At the HSE06 on r2SCAN geometries level, an O atom (bonded to 1 In, 1 Ga and 1 Zn; 3.63 Å from the defect) at an O vacancy holding one H (charge +1; as H on metal; the missing O was bonded to 2 Ga and 1 Zn; nearest metals Ga at 1.9 Å, Zn at 2.7 Å, Ga at 3.1 Å, Zn at 3.2 Å and Ga at 3.3 Å) in underdense amorphous InGaZnO₄ of density 5.24 g/cm³ (remark: such values missed their lab check; a learned potential made the glass) shows a ¹⁷O C_Q of 6.38 MHz.